DFT results

## Ni6SnSb [Pmmn]
r²SCAN results
V/N: 12.5 Å³ per atom

## monoclinic CdP16Zn7 [C2, monoclinic]
r2SCAN+rVV10 results
V/N: 19.9 Å³ per atom

## monoclinic Ba2Ge3O10Si [P21, monoclinic]
HSE results
V/N: 16.4 Å³ per atom

## tetragonal Cd2Pd5Th [P4/mmm, tetragonal]
r²SCAN results
V/N: 17.7 Å³ per atom

## Lu2Hf3Si4 [Pnma]
r²SCAN results
V/N: 18.9 Å³ per atom

## Cs2Sc8Ge4N3 [I4/mmm], no spin
r²SCAN results
V/N: 21.6 Å³ per atom

## hexagonal Ag3In2Sc [P-62m, hexagonal]
r²SCAN results
V/N: 19.9 Å³ per atom

## monoclinic CeO16ThTi6 [Cm, monoclinic]
r²SCAN results
V/N: 12.2 Å³ per atom